First-principles data

At the r²SCAN level, La3Co4Ni2 (space group C2/m, No. 12) shows an elastic constant (C11) of 113 GPa, an elastic constant (C12) of 66.8 GPa, an elastic constant (C13) of 66.8 GPa, an elastic constant (C22) of 137 GPa, an elastic constant (C23) of 70.5 GPa and an elastic constant (C33) of 118 GPa.